When an O atom (bonded to 1 In and 2 Ga; 3.32 Å from the defect) at an O vacancy (charge 0; the missing O was bonded to 1 In and 2 Ga; nearest metals Ga at 1.6 Å, In at 1.7 Å, Ga at 1.9 Å, Ga at 3.0 Å and Ga at 3.4 Å) in amorphous In-Ga-O with In:Ga = 1:2 is calculated with DFT-r2SCAN (remark: not checked against measurements; a learned potential made the glass; with the core hole its sign may differ), the O 1s BE shift (initial state only) vs. mean O BE of the defect-free film is 0.22 eV and the initial-state O 1s core-level binding energy shift relative to the same atom in the defect-free structure is -0.10 eV.

When the reaction Ge-Ge + H2 → Ge-H + H-Ge of one molecule with one Ge-Ge bond in amorphous GeSe (at one 2.5 Å bond picked for a low product, with the attacked Ge bonded to 3 Se and 1 Ge, and the leaving Ge to 4 Ge at angles of 82°, 107° and 112° to the bond) is calculated with r2SCAN on r2SCAN+rVV10 geometries (remark: barely checked against measurements; a learned potential made the glass; probably about 0.2 eV too low, to judge by coupled cluster on molecules), the ΔE‡ (relative to the separated gas molecule and glass) is 1.99 eV and the transition-state energy above the molecule's lowest state beside the bond is 1.51 eV.

When ruthenium at the gallium position in gallium phosphide (GaP) (charge -1, spin 1, about C3v symmetry, nucleus: Ga with 4 P at 2.37 to 2.38 Å, 3.73 Å from the atom with the most spin, mean of 3 alike) is calculated with DFT-HSE06 (remark: the ground state is unsure; the isotropic part lacks core polarization), the gallium-69 hyperfine parameter along the principal axis of weakest coupling is -12.9 MHz, the gallium-69 hyperfine parameter along the principal axis of second-strongest coupling is -13.4 MHz and the ⁶⁹Ga A-tensor eigenvalue of largest magnitude is -15.6 MHz.

When the reaction Si2Cl6(g) + H* → SiCl3* + SiHCl3(g) (exchange with a surface group; the two bonds swap partners) at a surface Ge atom on (111) face of germanium capped with hydrogen atoms (1.25 nm² supercell) is calculated with r2SCAN+rVV10 (remark: not checked against measurements), the energy barrier measured from the adsorbed state is 2.15 eV, the apparent activation energy (TS relative to the separated reactants) is 1.83 eV, the backward barrier from the adsorbed products is 2.74 eV and the energetic span of the reaction path, desorption included (largest rise from any state to a later one) is 2.15 eV.

When the C interstitial near the Al2O3/4H-SiC(0001) interface (2.8 Å into the amorphous Al2O3 from interface 1, the Si face, (0001), of 4H-SiC against Al2O3, bonded to 1 Al + 2 O at charge +2, bonded to 2 Al + 1 H + 1 O at charge -2) is calculated with HISS (remark: one site in one model; its rebonding leaves an atom further out short of a bond; the defect moves or rebonds away from this site; the same calculation in HSE06 missed its lab check), the effective correlation energy U_eff at charge state 0 is 0.89 eV and the effective correlation energy U_eff at charge state -1 is 0.96 eV.

We ran PBEsol on r2SCAN geometries on an extra Sn atom in amorphous SiO2 with one OH group to six Si (charge +1, Fermi level at mid-gap, mean over cells' lowest sites) (remark: not checked against measurements; the glass is a bond-switching model) and found that its E_sol vs. bulk Sn is 1.91 eV and its solution energy with a gas-phase Sn atom as reference is -1.66 eV.

We ran DFT-r2SCAN on a free-standing 1.94 nm diameter [110] nanowire of NiAl (Pm-3m) (102 atoms per repeat, as Al51Ni51) and found that its g(EF), electronic density of states per atom at the Fermi level is 0.475 states/(eV atom).

We ran PBEsol on HSE06 geometries on chlorine at the carbon position complexed with vanadium at the silicon position in 4H-silicon carbide (4H polytype, charge 0, spin 1, on the quasi-cubic site of C and the quasi-cubic site of Si, about Cs symmetry, nucleus: Si with 4 C at 1.85 to 1.93 Å, 2.7 Å from the atom with the most spin) (remark: the isotropic part lacks core polarization) and found that its isotropic hyperfine constant a(²⁹Si) is -20.2 MHz and its ²⁹Si anisotropic hyperfine parameter b (with A∥ = a + 2b) is -0.68 MHz.

We ran r2SCAN+rVV10 on the band of the symmetric N-H stretch of weakly hydrogen-bonded NH2 bonded to Si (2 modes per cell) at the reacting site after the step N-H* + HfCl4 → N-HfCl3* + HCl on NH2-functionalized (101) face of α-cristobalite SiO2 (4.9 groups/nm²) (1.6 nm² surface cell) (remark: such values missed their lab check in r2SCAN+rVV10; one of several forms of this termination; the product may have lower forms) and found that its harmonic vibrational frequency (intensity-weighted average) is 3467 cm⁻¹ and its harmonic wavenumber after deuteration (H → D) is 2513 cm⁻¹.

When the band of the symmetric Si-O stretch of O bonded to C and Si (mixed with the motion of the slab's own bonds; the lower in wavenumber of 2 such; one mode per cell) at the reacting site after the step N-H* + Si(nPr)(OMe)3 → N-Si(nPr)(OMe)2* + MeOH on β-Si3N4(0001) with 6.0 NH2/nm² and 6.0 NH/nm² (1.5 nm² surface cell) is calculated with DFT-PBEsol (remark: not checked against measurements; the product may have lower forms; less sure, as it couples to atoms that were held), the IIR per cell (E ⊥ surface) is 10 km/mol.

When a wurtzite Al0.67Sc0.33N(0001) film sandwiched between Ir-terminated IrAl(001) electrodes under short-circuit conditions (8 cation planes thick, ordered alloy with zigzag chains of the rarer cation, CsCl-type IrAl strained to fit the film, abrupt single-domain model, polarized from bottom to top, with one N moved from the film's outermost layer into the electrode at the top interface, one per 83 Å², neutral cell, planes counted from the interface that the polarization points away from) is calculated with r2SCAN+rVV10 (remark: not checked against measurements; the electrode is strained by up to 5.7%), the cation–anion polar displacement along the film normal in cation plane 7 is 0.48 Å and the cation–anion polar displacement along the film normal in cation plane 8 is 0.62 Å.

We ran HSE06 ΔSCF on r2SCAN geometries on the strontium–vacancy complex (Sr_Zr–V_O) in monoclinic zirconia (charge -2, on the O site with 3 Zr at 2.05 to 2.16 Å, atom: Zr with 6 O at 2.09 to 2.38 Å, 2.0 Å from the defect) (remark: such values missed their lab check, which had only other elements) and found that its Zr 3d core-level shift relative to the perfect crystal is -1.63 eV.